Calculated properties

Calculations on an O atom (neighbours Ga at 1.82 Å (which has 4 O), Ga at 1.89 Å (5 O), In at 2.25 Å (6 O)) in amorphous phase of In-Ga-Zn-O with 3:1:1 cation stoichiometry (pristine, quenched model 7, 1 eV broadening, energies calibrated against the measured ZnO peak) with LAK with a full core hole on r2SCAN geometries (remark: not checked against measurements; a learned potential made the glass) yield an oxygen K-edge photoabsorption cross section at peak 1 of 3 of 1.09 Mb, an O K-edge XANES peak height (absolute cross section, 2nd of 3 peaks) of 0.75 Mb and an O K-edge XAS peak height (absolute cross section, 3rd of 3 peaks) of 0.74 Mb. Calculations on an O atom (neighbours Ga at 1.81 Å (which has 4 O), Ga at 1.91 Å (4 O), Ga at 2.01 Å (6 O); 3.63 Å from the defect) at an O vacancy (charge 0; the missing O was bonded to 3 Ga; nearest metals Ga at 1.4 Å, Ga at 1.8 Å, Ga at 2.2 Å, Ga at 3.4 Å and Ga at 3.4 Å) in amorphous In-Ga-O with In:Ga = 1:5 (1 eV smearing, energy calibration from the experimental ZnO peak position) with r2SCAN with a full core hole (remark: not checked against measurements; a learned potential made the glass) yield an oxygen K-edge photoabsorption cross section at peak 1 of 4 of 1.18 Mb, an O K-edge XANES peak height (absolute cross section, 2nd of 4 peaks) of 0.74 Mb, an O K-edge XAS peak height (absolute cross section, 3rd of 4 peaks) of 1.26 Mb and an O K-edge absorption cross section at the 4th of 4 peaks of 0.57 Mb. Calculations on an O atom (neighbours In at 2.12 Å (which has 5 O), In at 2.13 Å (5 O), Ga at 2.20 Å (5 O), In at 2.38 Å (6 O); 2.22 Å from the defect) at an O vacancy (charge +2; the missing O was bonded to 4 In; nearest metals In at 2.2 Å, In at 2.3 Å, In at 2.3 Å, In at 2.5 Å and In at 3.6 Å) in amorphous In-Ga oxide (In:Ga = 2:1) (1 eV broadening, energy scale calibrated to ZnO's measured peak) with LAK with a full core hole on r2SCAN geometries (remark: not checked against measurements; a learned potential made the glass) yield an oxygen K-edge photoabsorption cross section at peak 1 of 4 of 0.86 Mb, an O K-edge XANES peak height (absolute cross section, 2nd of 4 peaks) of 0.92 Mb, an O K-edge XAS peak height (absolute cross section, 3rd of 4 peaks) of 0.74 Mb and an O K-edge absorption cross section at the 4th of 4 peaks of 0.36 Mb. Calculations on an O atom (neighbours Ga at 1.81 Å (which has 4 O), Ga at 1.88 Å (4 O), Ga at 1.88 Å (5 O)) in amorphous Ga-Zn oxide (Ga:Zn = 5:1) (defect-free, quenched sample 5, 1 eV broadening, energy scale calibrated to ZnO's measured peak) with r2SCAN with half a core hole (remark: not checked against measurements; a learned potential made the glass) yield an oxygen K-edge photoabsorption cross section at peak 1 of 2 of 1.13 Mb and an O K-edge XANES peak height (absolute cross section, 2nd of 2 peaks) of 1.17 Mb. With r2SCAN with half a core hole, we obtain for an O atom (neighbours Ga at 1.90 Å (which has 6 O), Ga at 1.93 Å (5 O), In at 2.10 Å (6 O)) in amorphous phase of In-Ga-Zn-O with 2:3:1 cation stoichiometry (pristine, quenched model 2, 1 eV broadening, energies calibrated against the measured ZnO peak) (remark: not checked against measurements; a learned potential made the glass) an oxygen K-edge photoabsorption cross section at peak 1 of 4 of 0.56 Mb, an O K-edge XANES peak height (absolute cross section, 2nd of 4 peaks) of 1.05 Mb, an O K-edge XAS peak height (absolute cross section, 3rd of 4 peaks) of 0.99 Mb and an O K-edge absorption cross section at the 4th of 4 peaks of 1.20 Mb. With LAK with a full core hole on r2SCAN geometries, we obtain for an O atom (neighbours Ga at 1.91 Å (which has 4 O), In at 2.11 Å (5 O), In at 2.26 Å (6 O), In at 2.30 Å (6 O)) in amorphous In-Ga-Zn oxide (In:Ga:Zn = 10:1:1) (defect-free, quenched sample 6, 1 eV broadening, energy scale calibrated to ZnO's measured peak) (remark: not checked against measurements; a learned potential made the glass) an oxygen K-edge photoabsorption cross section at peak 1 of 2 of 1.31 Mb and an O K-edge XANES peak height (absolute cross section, 2nd of 2 peaks) of 0.74 Mb. With LAK with a full core hole on r2SCAN geometries, we obtain for an O atom (neighbours Zn at 2.04 Å (which has 5 O), In at 2.07 Å (4 O), In at 2.12 Å (5 O), Zn at 2.14 Å (5 O); 2.73 Å from the defect) at an O vacancy (charge 0; the missing O was bonded to 2 In and 1 Zn; nearest metals In at 1.7 Å, In at 2.2 Å, Zn at 2.4 Å, In at 3.0 Å and In at 3.1 Å) in amorphous phase of In-Ga-Zn-O with 2:1:3 cation stoichiometry (1 eV smearing, energy calibration from the experimental ZnO peak position) (remark: not checked against measurements; a learned potential made the glass) an oxygen K-edge photoabsorption cross section at peak 1 of 4 of 0.80 Mb, an O K-edge XANES peak height (absolute cross section, 2nd of 4 peaks) of 0.67 Mb, an O K-edge XAS peak height (absolute cross section, 3rd of 4 peaks) of 0.71 Mb and an O K-edge absorption cross section at the 4th of 4 peaks of 0.49 Mb. With r2SCAN with a full core hole, we obtain for an O atom (neighbours Ga at 1.92 Å (which has 5 O), Ga at 1.98 Å (5 O), Zn at 2.04 Å (4 O), In at 2.29 Å (6 O)) in amorphous In-Ga-Zn oxide (In:Ga:Zn = 2:1:1) (defect-free, quenched sample 8, 1 eV broadening, energy scale calibrated to ZnO's measured peak) (remark: not checked against measurements; a learned potential made the glass) an oxygen K-edge photoabsorption cross section at peak 1 of 4 of 1.36 Mb, an O K-edge XANES peak height (absolute cross section, 2nd of 4 peaks) of 0.64 Mb, an O K-edge XAS peak height (absolute cross section, 3rd of 4 peaks) of 0.64 Mb and an O K-edge absorption cross section at the 4th of 4 peaks of 0.57 Mb. Calculations on an O atom (neighbours Ga at 1.83 Å (which has 4 O), Ga at 1.93 Å (5 O), Ga at 1.99 Å (5 O); 2.71 Å from the defect) at an O vacancy (charge +2; the missing O was bonded to 1 In and 2 Ga; nearest metals In at 2.0 Å, Ga at 2.7 Å, Ga at 3.0 Å, Ga at 3.2 Å and Ga at 3.7 Å) in a-InGaZnO₄ at a low density of 4.75 g/cm³ (1 eV smearing, energy calibration from the experimental ZnO peak position) with r2SCAN with half a core hole (remark: not checked against measurements; a learned potential made the glass; includes a lasting rearrangement of the glass) yield an oxygen K-edge photoabsorption cross section at peak 1 of 3 of 1.22 Mb, an O K-edge XANES peak height (absolute cross section, 2nd of 3 peaks) of 0.87 Mb and an O K-edge XAS peak height (absolute cross section, 3rd of 3 peaks) of 0.86 Mb. Calculations on an O atom (neighbours Ga at 1.83 Å (which has 4 O), Ga at 1.92 Å (5 O), In at 2.12 Å (6 O); 3.65 Å from the defect) at an O vacancy (charge 0; the missing O was bonded to 1 In and 2 Ga; nearest metals In at 1.2 Å, Ga at 1.6 Å, Ga at 3.2 Å, Ga at 3.3 Å and Ga at 3.4 Å) in amorphous phase of In-Ga-Zn-O with 1:4:1 cation stoichiometry (1 eV smearing, energy calibration from the experimental ZnO peak position) with r2SCAN with a full core hole (remark: not checked against measurements; a learned potential made the glass; includes a lasting rearrangement of the glass) yield an oxygen K-edge photoabsorption cross section at peak 1 of 2 of 0.93 Mb and an O K-edge XANES peak height (absolute cross section, 2nd of 2 peaks) of 0.81 Mb. Calculations on an O atom (neighbours Zn at 1.92 Å (which has 4 O), Zn at 1.97 Å (4 O), Zn at 2.00 Å (4 O), In at 2.32 Å (6 O)) in amorphous phase of In-Ga-Zn-O with 5:1:3 cation stoichiometry (pristine, quenched model 5, 1 eV broadening, energies calibrated against the measured ZnO peak) with r2SCAN with a full core hole (remark: not checked against measurements; a learned potential made the glass) yield an oxygen K-edge photoabsorption cross section at peak 1 of 2 of 1.22 Mb and an O K-edge XANES peak height (absolute cross section, 2nd of 2 peaks) of 0.42 Mb. With LAK with a full core hole on r2SCAN geometries, we obtain for an O atom (neighbours Ga at 1.83 Å (which has 4 O), Zn at 1.92 Å (4 O), Zn at 2.01 Å (4 O)) in amorphous Ga-Zn-O with Ga:Zn = 1:5 (pristine, quenched model 5, 1 eV broadening, energies calibrated against the measured ZnO peak) (remark: not checked against measurements; a learned potential made the glass) an oxygen K-edge photoabsorption cross section at peak 1 of 2 of 1.17 Mb and an O K-edge XANES peak height (absolute cross section, 2nd of 2 peaks) of 0.44 Mb. Calculations on an O atom (neighbours Zn at 1.96 Å (which has 4 O), Zn at 1.97 Å (4 O), Zn at 2.07 Å (4 O), In at 2.21 Å (6 O)) in amorphous In-Zn oxide (In:Zn = 1:2) (defect-free, quenched sample 5, 1 eV broadening, energy scale calibrated to ZnO's measured peak) with r2SCAN with half a core hole (remark: not checked against measurements; a learned potential made the glass) yield an oxygen K-edge photoabsorption cross section at peak 1 of 3 of 1.04 Mb, an O K-edge XANES peak height (absolute cross section, 2nd of 3 peaks) of 1.03 Mb and an O K-edge XAS peak height (absolute cross section, 3rd of 3 peaks) of 0.41 Mb. With LAK with a full core hole on r2SCAN geometries, we obtain for an O atom (of a hydroxyl; neighbours Ga at 1.93 Å (which has 5 O), In at 2.25 Å (6 O); H at 0.971 Å; 0.97 Å from the defect) at interstitial H (charge +1; as a hydroxyl; nearest metals Ga at 2.3 Å, Ga at 2.6 Å, In at 2.7 Å, Zn at 3.2 Å and In at 3.2 Å) in amorphous phase of In-Ga-Zn-O with 4:1:1 cation stoichiometry (1 eV smearing, energy calibration from the experimental ZnO peak position) (remark: not checked against measurements; a learned potential made the glass) an oxygen K-edge photoabsorption cross section at peak 1 of 2 of 1.75 Mb and an O K-edge XANES peak height (absolute cross section, 2nd of 2 peaks) of 0.70 Mb. Calculations on an O atom (neighbours Zn at 1.92 Å (which has 4 O), In at 2.12 Å (5 O), In at 2.20 Å (6 O)) in amorphous In-Zn-O with In:Zn = 5:1 (pristine, quenched model 3, 1 eV broadening, energies calibrated against the measured ZnO peak) with r2SCAN with half a core hole (remark: not checked against measurements; a learned potential made the glass) yield an oxygen K-edge photoabsorption cross section at peak 1 of 2 of 0.87 Mb and an O K-edge XANES peak height (absolute cross section, 2nd of 2 peaks) of 0.77 Mb. With r2SCAN with a full core hole, we obtain for the mean spectrum of 8 random O atoms in amorphous phase of In-Ga-Zn-O with 1:3:2 cation stoichiometry (pristine, quenched model 5, 1 eV broadening, energies calibrated against the measured ZnO peak) (remark: not checked against measurements; a learned potential made the glass) an oxygen K-edge photoabsorption cross section at peak 1 of 2 of 1.08 Mb and an O K-edge XANES peak height (absolute cross section, 2nd of 2 peaks) of 0.87 Mb. Calculations on an O atom (neighbours Ga at 1.85 Å (which has 4 O), Zn at 2.07 Å (5 O), Zn at 2.09 Å (4 O), Zn at 2.31 Å (5 O)) in amorphous Ga-Zn-O with Ga:Zn = 1:2 (pristine, quenched model 3, 1 eV broadening, energies calibrated against the measured ZnO peak) with r2SCAN with a full core hole (remark: not checked against measurements; a learned potential made the glass) yield an oxygen K-edge photoabsorption cross section at peak 1 of 2 of 1.06 Mb and an O K-edge XANES peak height (absolute cross section, 2nd of 2 peaks) of 0.59 Mb. Calculations on an O atom (neighbours Zn at 2.09 Å (which has 5 O), In at 2.13 Å (5 O), In at 2.18 Å (6 O), In at 2.19 Å (6 O)) in amorphous In-Zn oxide (In:Zn = 2:1) (defect-free, quenched sample 3, rearranged to a lower form, 1 eV broadening, energy scale calibrated to ZnO's measured peak) with r2SCAN with half a core hole (remark: not checked against measurements; a learned potential made the glass) yield an oxygen K-edge photoabsorption cross section at peak 1 of 3 of 0.87 Mb, an O K-edge XANES peak height (absolute cross section, 2nd of 3 peaks) of 0.99 Mb and an O K-edge XAS peak height (absolute cross section, 3rd of 3 peaks) of 0.39 Mb. With r2SCAN with half a core hole, we obtain for an O atom (neighbours Ga at 1.84 Å (which has 4 O), Ga at 1.94 Å (6 O), Ga at 2.02 Å (6 O), Ga at 2.22 Å (5 O)) in a-Ga₂O₃ (pristine, quenched model 8, 1 eV broadening, energies calibrated against the measured ZnO peak) (remark: not checked against measurements; a learned potential made the glass) an oxygen K-edge photoabsorption cross section at peak 1 of 3 of 1.42 Mb, an O K-edge XANES peak height (absolute cross section, 2nd of 3 peaks) of 1.00 Mb and an O K-edge XAS peak height (absolute cross section, 3rd of 3 peaks) of 0.92 Mb. With r2SCAN with half a core hole, we obtain for an O atom (neighbours Ga at 1.85 Å (which has 5 O), Zn at 1.93 Å (5 O), In at 2.06 Å (6 O)) in amorphous In-Ga-Zn oxide (In:Ga:Zn = 1:2:1) (defect-free, quenched sample 8, 1 eV broadening, energy scale calibrated to ZnO's measured peak) (remark: not checked against measurements; a learned potential made the glass) an oxygen K-edge photoabsorption cross section at peak 1 of 2 of 1.12 Mb and an O K-edge XANES peak height (absolute cross section, 2nd of 2 peaks) of 0.45 Mb. With LAK with a full core hole on r2SCAN geometries, we obtain for an O atom (neighbours Ga at 1.82 Å (which has 3 O), Ga at 1.89 Å (5 O), In at 2.10 Å (6 O); 2.7 Å from the defect) at an O vacancy (charge 0; the missing O was bonded to 3 Ga; nearest metals Ga at 1.4 Å, Ga at 1.6 Å, Ga at 2.3 Å, In at 3.2 Å and In at 3.7 Å) in amorphous In-Ga-O with In:Ga = 1:2 (1 eV smearing, energy calibration from the experimental ZnO peak position) (remark: not checked against measurements; a learned potential made the glass; includes a lasting rearrangement of the glass) an oxygen K-edge photoabsorption cross section at peak 1 of 4 of 0.69 Mb, an O K-edge XANES peak height (absolute cross section, 2nd of 4 peaks) of 0.81 Mb, an O K-edge XAS peak height (absolute cross section, 3rd of 4 peaks) of 1.01 Mb and an O K-edge absorption cross section at the 4th of 4 peaks of 0.48 Mb. With r2SCAN with half a core hole, we obtain for an O atom (neighbours Zn at 1.85 Å (which has 3 O), Zn at 2.01 Å (4 O), Zn at 2.07 Å (4 O), In at 2.09 Å (5 O); 3.67 Å from the defect) at an O vacancy (charge +2; the missing O was bonded to 1 In and 2 Zn; nearest metals Zn at 2.0 Å, In at 2.1 Å, Zn at 2.4 Å, Zn at 3.4 Å and Zn at 3.4 Å) in amorphous In-Zn-O with In:Zn = 1:1 (1 eV smearing, energy calibration from the experimental ZnO peak position) (remark: not checked against measurements; a learned potential made the glass; includes a lasting rearrangement of the glass) an oxygen K-edge photoabsorption cross section at peak 1 of 4 of 1.00 Mb, an O K-edge XANES peak height (absolute cross section, 2nd of 4 peaks) of 1.03 Mb, an O K-edge XAS peak height (absolute cross section, 3rd of 4 peaks) of 0.56 Mb and an O K-edge absorption cross section at the 4th of 4 peaks of 0.60 Mb. Calculations on an O atom (neighbours Zn at 2.03 Å (which has 4 O), Zn at 2.03 Å (4 O), In at 2.16 Å (6 O), In at 2.16 Å (5 O)) in amorphous phase of In-Ga-Zn-O with 1:3:6 cation stoichiometry (pristine, quenched model 6, 1 eV broadening, energies calibrated against the measured ZnO peak) with r2SCAN with a full core hole (remark: not checked against measurements; a learned potential made the glass) yield an oxygen K-edge photoabsorption cross section at peak 1 of 3 of 1.16 Mb, an O K-edge XANES peak height (absolute cross section, 2nd of 3 peaks) of 0.92 Mb and an O K-edge XAS peak height (absolute cross section, 3rd of 3 peaks) of 0.31 Mb. With r2SCAN with half a core hole, we obtain for an O atom (neighbours Ga at 1.84 Å (which has 4 O), Ga at 1.87 Å (4 O), Ga at 1.95 Å (5 O)) in amorphous Ga-Zn-O with Ga:Zn = 2:1 (pristine, quenched model 4, 1 eV broadening, energies calibrated against the measured ZnO peak) (remark: not checked against measurements; a learned potential made the glass) an oxygen K-edge photoabsorption cross section at peak 1 of 4 of 0.95 Mb, an O K-edge XANES peak height (absolute cross section, 2nd of 4 peaks) of 0.97 Mb, an O K-edge XAS peak height (absolute cross section, 3rd of 4 peaks) of 1.31 Mb and an O K-edge absorption cross section at the 4th of 4 peaks of 0.44 Mb.